Simulation summary

crystal	space group	system	functional	remark	result
CuIn2AsSe2	I-4m2, no. 119	-	r²SCAN	-	crystallographic density Dx 5.62 g/cm3; energy relative to competing phases 10 meV atom⁻¹; electronic density of states at the Fermi level N(EF) 0.00 per eV per atom
Zn2AuInO4	R3m, no. 160	-	r²SCAN	the crystal is unstable	reaction energy for release of solid zinc 2.83 eV per Zn atom
IrSb2O5	Cc	-	r²SCAN+rVV10	-	ΔEf -1.3 eV/atom
CuMoS2	P1	-	r²SCAN+rVV10	-	ΔEf -0.6 eV/atom
Li2Cu2O3	P-1, no. 2	-	r²SCAN+U	-	crystallographic density Dx 4.58 g/cm3; energy relative to competing phases 15 meV atom⁻¹
cobalt diselenide (CoSe2)	Pnma, no. 62	-	r²SCAN	-	rigidity modulus 49 GPa; Young's modulus (Y) 126 GPa
AgCrO4	P4/n, no. 85	-	r²SCAN+U	-	mean atomic volume 15 A^3/atom
SZO (SrZrO3)	R-3m, no. 166	-	r²SCAN	-	net magnetization 0.0 Bohr magnetons per atom
TiTc2O6	Pbcn	no spin	r²SCAN+U	-	crystallographic density Dx 6.08 g/cm3; electronic density of states at the Fermi level N(EF) 0.374 per eV per atom
NbMn6AlC2	Fm-3m, no. 225	(100) slab	r²SCAN	-	surface energy 1.9 J m-2
LiRuO3	R-3, no. 148	-	HSE06	-	calculated electronic band gap 2.5 eV
RbAl(SeO4)2	P-3	-	HSE06	-	calculated direct band gap 5.99 eV
Ag2SiO3	P212121	-	r²SCAN+rVV10	-	net magnetization 0.0 Bohr magnetons per atom
Ti2V3P5	Cmcm, no. 63	-	r²SCAN+rVV10	-	highest magnetic moment on any atom 1.23 μ_B
Ag2Bi2O3	Pm	-	r²SCAN+rVV10	-	calculated electronic band gap 0.0 eV
NdCu3Fe4O12	Im-3	(211) surface	r²SCAN+U	may be polar	surface energy 1.5 J m-2
Sb4Po4SeS	P2/m, no. 10	-	HSE06 with spin-orbit coupling	-	Eg (HSE06+SOC) 0.00 eV; signed inversion gap at the HSE06 level (positive if normal, negative if inverted) -0.83 eV
Sc3Co3InGe2	P-62m, no. 189	-	r²SCAN	-	rigidity modulus 50 GPa; Young's modulus (Y) 130 GPa
cesium platinide (Cs2Pt)	P6_3/mmc, no. 194	-	r²SCAN	-	crystallographic density Dx 6.71 g/cm3; E_coh 2.43 eV/atom
Co3Ga2Al2	R-3m, no. 166	-	r²SCAN	-	highest magnetic moment on any atom 0.93 μ_B; magnetization 0.00 T; magnitude of the spin polarization at the Fermi level 0.00 %; energy of the lowest non-ferromagnetic order relative to the ferromagnetic state -8 meV per magnetic atom
Ti2CO2	P-3m1, no. 164	-	r²SCAN+rVV10	-	mean atomic volume 11 A^3/atom
Ni2FeOsO6	R3, no. 146	-	r²SCAN+U	-	bulk modulus B0 206 GPa
Y2TaPdS6	R-3m, no. 166	-	r²SCAN+rVV10	-	ΔEf -1.4 eV/atom
AlTa3N6	C2/m, no. 12	-	r²SCAN+rVV10	-	net magnetization 0.0 Bohr magnetons per atom
gadolinium monoxide (GdO)	P2_1/m, no. 11	-	r²SCAN	-	mean atomic volume 22 A^3/atom
Nb6Co9Sb8	F-43m, no. 216	-	r²SCAN	-	highest magnetic moment on any atom 2.33 μ_B; magnetization 0.00 T; energy of the lowest non-ferromagnetic order relative to the ferromagnetic state -121 meV per magnetic atom
TiSi2N4	I-42d	-	r²SCAN	-	crystallographic density Dx 3.63 g/cm3; energy relative to competing phases 194 meV atom⁻¹; E_coh 5.97 eV/atom
YZrIrO6	P21/c	no spin	r²SCAN	-	crystallographic density Dx 7.09 g/cm3; E_coh 6.35 eV/atom; electronic density of states at the Fermi level N(EF) 0.566 per eV per atom
Bi3InTe6	Pm, no. 6	-	r²SCAN+rVV10	-	crystallographic density Dx 7.10 g/cm3; energy relative to competing phases 14 meV atom⁻¹; E_coh 2.82 eV/atom
Cu2BeO4	Pnma	-	r²SCAN	-	ΔEf -1.2 eV/atom
Mo(N3)2N	P4mm, no. 99	-	PBEsol	-	calculated electronic band gap 0.0 eV
MgAl2SbAsSe4	P3m1, no. 156	-	G0W0@r²SCAN (with r²SCAN's spin-orbit coupling added)	-	calculated min. direct gap (G0W0, incl. SOC) 2.14 eV; calculated minimum direct gap minus fundamental gap from G0W0 with spin-orbit coupling 0.04 eV